DFT results

Q: What does HISS give for interstitial Zn near the interface of amorphous HfO2 on amorphous In3GaZn2O8 (3.9 Å into the amorphous HfO2 from interface 2, bonded to 5 O at charge +2, Fermi level at the VBM of amorphous In3GaZn2O8, against hcp Zn) (remark: one site in one model; a hybrid's energy for a metal is a doubtful reference; not checked against measurements)?
A: The formation energy of the defect with charge q = +2 is -6.63 eV.

Task: estimate the rev-vdW-DF2 result for OH(ads) on Br-precovered Mo(321) with an Br areal density of 6.3 × 10^14 cm⁻² (surface cell area 1.11 nm²) (remark: this method missed its lab check on clean surfaces).
Answer: formation energy relative to H2O(g) and H2(g) -1.33 eV and change in adsorption energy relative to the clean surface (positive = weaker binding) 0.48 eV

Q: What does r²SCAN+rVV10//rev-vdW-DF2 give for AlH(CH3)_ad on the CoAl(110) facet terminated by both Al and Co and already bearing Cl adatoms at an areal density of 6.6 nm⁻² (surface cell area 0.91 nm²) (remark: the same calculation in rev-vdW-DF2 missed its lab check on clean surfaces; a bond is so stretched that an adsorbate may be little more than its pieces; an adsorbed state may be short-lived; the slab's lower magnetic state isn't used)?
A: The E_form (ref. Al(s), CH4(g)) is -1.46 eV and the change in adsorption energy relative to the clean surface (positive = weaker binding) is 0.31 eV.

Q: What does HISS give for Ge on Si's site near the interface of SiO2 on Si0.75Ge0.25(001) strained to Si (1.6 Å into the amorphous SiO2 from interface 2, at a site bonded to 4 O, Fermi level at the VBM of Si0.75Ge0.25, against Ge and Si) (remark: one site in one model; not checked against measurements)?
A: The formation energy of the defect with charge q = 0 is 3.90 eV.

Task: estimate the r²SCAN+rVV10//rev-vdW-DF2 result for Zr(C2H5)Cp2Cl adsorbed on Al-terminated D023-ZrAl3(110) (remark: the same calculation in rev-vdW-DF2 missed its lab check).
Answer: formation energy (reference phases: Zr(s), CH4(g), HCl(g), H2(g)) 9.70 eV

Task: estimate the r2SCAN meta-GGA result for H_i point defect near the interface of a-La2O3 on a-SiO2 (depth of 4.0 Å in amorphous La2O3 from interface 1, 1 O neighbor(s) in charge state +2, 2 La neighbor(s) in charge state -1, E_F = E_VBM of a-La2O3, referenced to molecular H2) (remark: one site in one model; the H stays a proton, with its electrons on the stack's own atoms; a charge may be bound only by the small cell; not checked against measurements).
Answer: formation energy of the defect with charge q = 0 0.75 eV

Q: What does r2SCAN meta-GGA give for interstitial hydrogen near the Al2O3/Ge(001) heterointerface (7.0 Å into the Ge from interface 2, the lower (001) face of Ge against Al2O3, bonded to 2 Ge at charge +1, bonded to 1 Ge at charge -1, Fermi level at the VBM of Ge, against H2 molecules) (remark: one site in one model; not checked against measurements)?
A: The formation energy of the defect with charge q = +1 is 1.41 eV, the formation energy of the defect with charge q = 0 is 1.73 eV and the formation energy of the defect with charge q = -1 is 1.71 eV.

Task: estimate the optB88-vdW//rev-vdW-DF2 result for adsorbed SiFI on Si-terminated Mo5Si3(110) (remark: the same calculation in rev-vdW-DF2 missed its lab check).
Answer: formation energy with HF(g), SiH4(g), HI(g) and H2(g) as reference species -3.11 eV

Q: What does RPBE//rev-vdW-DF2 give for SiH3SiH2SiH2 adsorbed on Si-terminated PtSi(011) (axes b < a < c) precovered with 15.8 Si per nm² (surface cell area 1.58 nm²) (remark: the same calculation in rev-vdW-DF2 missed its lab check on clean surfaces; the surface itself rearranges; the layer rearranges into a lower form than its reference; the search may have missed a lower arrangement of the layer)?
A: The formation energy relative to SiH4(g) and H2(g) is -0.20 eV and the change in adsorption energy relative to the clean surface (positive = weaker binding) is 0.06 eV.

Task: estimate the optB88-vdW//rev-vdW-DF2 result for CN adsorbed on Si-terminated HfSi(210) (axes b < c < a) (remark: the same calculation in rev-vdW-DF2 missed its lab check).
Answer: formation energy referenced to gas-phase CH4, NH3 and H2 1.75 eV

Task: estimate the HSE06 hybrid DFT result for an O vacancy near the interface of SiO2 on Si3N4 (model 2) (4.2 Å into the amorphous SiO2 from interface 1, at a site bonded to 2 Si, Fermi level at the VBM of amorphous Si3N4, against O2 molecules) (remark: one site in one model; not checked against measurements).
Answer: formation energy of the defect with charge q = +2 6.41 eV, formation energy of the defect with charge q = +1 7.63 eV and formation energy of the defect with charge q = 0 5.38 eV

Q: What does HSE06 hybrid DFT give for Cl on O's site in amorphous InGaZnO4 (at an O site originally bonded to Ga at 1.83 Å, Zn at 1.93 Å, Zn at 1.96 Å, Fermi level at the conduction band minimum, against ½Cl2 and ½O2) (remark: a learned potential made the glass; not checked against measurements; one site in one model; includes a lasting rearrangement of the glass)?
A: The formation energy at charge +1 is 0.21 eV.

Q: What does r²SCAN+rVV10//rev-vdW-DF2 give for SiBrI adsorbed on silicon-terminated ZrSi2(021) (lattice axes c < a < b) (remark: the same calculation in rev-vdW-DF2 missed its lab check)?
A: The formation energy with HBr(g), SiH4(g), HI(g) and H2(g) as reference species is -2.71 eV.

Task: estimate the r2SCAN meta-GGA result for interstitial F in amorphous In-Ga-Zn oxide (In:Ga:Zn = 1:4:1) (at a site where it rests at charge -1 as a fluoride ion, with F bonded to Ga at 1.84 Å, Ga at 2.19 Å, Fermi level at the conduction band minimum, against ½F2) (remark: a learned potential made the glass; not checked against measurements; one site in one model; includes a lasting rearrangement of the glass).
Answer: formation energy at charge -1 -3.42 eV

Q: What does rev-vdW-DF2 give for adsorbed CH3N on Al-terminated Ni2Al3(10-11) (remark: this method missed its lab check)?
A: The formation energy referenced to gas-phase CH4, NH3 and H2 is -0.30 eV.

Q: What does rev-vdW-DF2 give for HCOO on CH2CHCH2/Ru(0001) at a precoverage of 2.9 CH2CHCH2/nm² (surface cell area 1.02 nm²) (remark: this method missed its lab check on clean surfaces)?
A: The formation energy referenced to gas-phase H2O, CH4 and H2 is 0.51 eV and the change in adsorption energy relative to the clean surface (positive = weaker binding) is -0.17 eV.

Task: estimate the r²SCAN+rVV10//rev-vdW-DF2 result for atomic carbon adsorbed on iridium (211) with CO preadsorbed at 9.1 per nm² (surface cell area 1.09 nm²) (remark: the same calculation in rev-vdW-DF2 missed its lab check on clean surfaces).
Answer: formation energy relative to CH4(g) and H2(g) 1.77 eV and change in adsorption energy relative to the clean surface (positive = weaker binding) 0.49 eV

Task: estimate the RPBE//rev-vdW-DF2 result for Al(CH3CH(CH2)CH3)(dmap) adsorbed on Al-terminated NiAl(100) (dmap: 1-dimethylamino-2-propoxide) (remark: the same calculation in rev-vdW-DF2 missed its lab check).
Answer: formation energy E_f with respect to solid aluminum and gaseous CH4, H2O, NH3 and H2 6.94 eV

Task: estimate the r2SCAN meta-GGA result for O_i point defect near the interface of a-Hf0.5Zr0.5O2 on a-SiO2 (distance to interface 2 = 5.8 Å, in a-Hf0.5Zr0.5O2, CN(O) = 2 at q = +2, CN(Hf) = 1 and CN(Zr) = 2 at q = -2, E_F - E_VBM(a-Hf0.5Zr0.5O2) = 0, μ referenced to O2 molecules) (remark: one site in one model; not checked against measurements).
Answer: formation energy of the defect with charge q = 0 0.77 eV

Task: estimate the optB88-vdW//rev-vdW-DF2 result for a SiH3SiH2SiH2 surface species on the silicon termination of C54-TiSi2(111) with C6H6 preadsorbed at an areal density of 1.7 nm⁻² (surface cell area 1.82 nm²) (remark: the same calculation in rev-vdW-DF2 missed its lab check on clean surfaces; an adsorbed state may be short-lived).
Answer: formation energy relative to SiH4(g) and H2(g) -0.85 eV

Task: estimate the r²SCAN+rVV10//rev-vdW-DF2 result for Al(CH3)2 adsorbate on the Al-terminated θ-CuAl2(001) surface carrying 2.2 dmap nm⁻² (1.83 nm² cell, dmap: 1-dimethylamino-2-propoxide) (remark: the same calculation in rev-vdW-DF2 missed its lab check on clean surfaces; the surface itself rearranges).
Answer: ΔE_f (vs. Al(s), CH4(g), H2(g)) 0.94 eV

Q: What does RPBE//rev-vdW-DF2 give for CH2OH on CH2CHCH2/Rh(211) at a precoverage of 2.8 CH2CHCH2/nm² (surface cell area 1.07 nm²) (remark: the same calculation in rev-vdW-DF2 missed its lab check on clean surfaces)?
A: The formation energy referenced to gas-phase CH4, H2O and H2 is 1.99 eV and the change in adsorption energy relative to the clean surface (positive = weaker binding) is 0.64 eV.

Q: What does r²SCAN+rVV10//rev-vdW-DF2 give for SiH3 adsorbed on Si-terminated tetragonal WSi2(112) precovered with 14.5 Si per nm² (1.24 nm² cell) (remark: the same calculation in rev-vdW-DF2 missed its lab check on clean surfaces; the surface itself rearranges; the search may have missed a lower arrangement of the layer)?
A: The formation energy relative to SiH4(g) and H2(g) is -1.11 eV.

Q: What does r²SCAN+rVV10//rev-vdW-DF2 give for CCOH adsorbed on the Al/Ru termination of RuAl(110) (remark: the same calculation in rev-vdW-DF2 missed its lab check; the slab's lower magnetic state isn't used)?
A: The formation energy referenced to gas-phase CH4, H2O and H2 is 3.22 eV.

Task: estimate the HISS result for the oxygen interstitial (O_i) in the vicinity of the monolayer WSe2/a-HfO2 interface (6.8 Å into the amorphous HfO2 from interface 2, bonded to 3 Hf at charge 0, bonded to 3 Hf at charge -2, Fermi level at the VBM of monolayer WSe2, against O2 molecules) (remark: one site in one model; the defect moves or rebonds away from this site; not checked against measurements).
Answer: formation energy of the defect with charge q = 0 0.93 eV

Task: estimate the HISS result for interstitial hydrogen near the interfaces of Si3N4 with the two polar faces of Al0.25Ga0.75N (0.1 Å into the amorphous Si3N4 from interface 2, the N face, (000-1), of Al0.25Ga0.75N against Si3N4, bonded to 1 N at charge +1, bonded to 1 Si at charge -1, Fermi level at the VBM of Al0.25Ga0.75N, against H2 molecules) (remark: one site in one model; not checked against measurements).
Answer: formation energy of the defect with charge q = +1 -4.04 eV

Task: estimate the r2SCAN meta-GGA result for a germanium vacancy close to the Ge(001)/SiO2 interface (in Ge, d = 3.4 Å from interface 1, site CN = 4 (Ge), E_F − E_V(Ge) = 0, referenced to Ge) (remark: one site in one model; not converged with the cell's size; not checked against measurements).
Answer: formation energy of the defect with charge q = +1 3.25 eV, formation energy of the defect with charge q = -1 2.72 eV, formation energy of the defect with charge q = -2 2.76 eV and formation energy of the defect with charge q = -3 3.39 eV

Q: What does rev-vdW-DF2 give for a SiH2CH3 adsorbate on Si-terminated Mo3Si(110) bearing 8.9 Cl atoms nm⁻² (surface cell area 1.35 nm²) (remark: this method missed its lab check on clean surfaces; the layer rearranges into a higher form than its reference, and a lower one may exist)?
A: The formation energy referenced to gas-phase CH4, SiH4 and H2 is 0.74 eV and the change in adsorption energy relative to the clean surface (positive = weaker binding) is 1.81 eV.

Q: What does HSE06 hybrid DFT give for a gallium vacancy near the interface of Al2O3 with the (110) surface of In0.5Ga0.5As (1.0 Å into the In0.5Ga0.5As from interface 1, the upper (110) face of In0.5Ga0.5As against Al2O3, at a site bonded to 3 As + 1 O, Fermi level at the VBM of In0.5Ga0.5As, against α-Ga) (remark: one site in one model; the defect moves or rebonds away from this site; includes a wider rearrangement of the stack; not converged with the cell's size; a hybrid's energy for a metal is a doubtful reference; not checked against measurements)?
A: The formation energy of the defect with charge q = +2 is 1.95 eV and the formation energy of the defect with charge q = +1 is 1.66 eV.

Task: estimate the HISS result for a vacancy on the Ge site near the interface of SiO2 and relaxed Si0.25Ge0.75 (001) (interface 2, 3.3 Å on the Si0.25Ge0.75 side, 3 Ge + 1 Si coordination at the site, E_F = E_V of Si0.25Ge0.75, vs. Ge) (remark: one site in one model; not checked against measurements).
Answer: formation energy of the defect with charge q = +1 3.96 eV and formation energy of the defect with charge q = -3 6.56 eV

Task: estimate the RPBE//rev-vdW-DF2 result for Ir(CO) adsorbed on Al/Ir-terminated IrAl(110) precovered with 6.8 Al(CH3) per nm² (1.02 nm² cell) (remark: the same calculation in rev-vdW-DF2 missed its lab check on clean surfaces).
Answer: formation energy (reference phases: Ir(s), CH4(g), H2O(g), H2(g)) 0.38 eV and change in adsorption energy relative to the clean surface (positive = weaker binding) -1.81 eV

Q: What does r2SCAN meta-GGA give for O_i point defect near the interface of a-Al2O3 on a-SiO2 (depth 4.7 Å in a-Al2O3 from interface 1, q = +1: 2 Al and 1 O neighbours, q = -2: 3 Al neighbours, E_F = E_VBM(a-Al2O3), referenced to gas-phase O2) (remark: one site in one model; includes a wider rearrangement of the stack; its depth differs with its charge; not checked against measurements)?
A: The formation energy of the defect with charge q = +1 is 1.01 eV.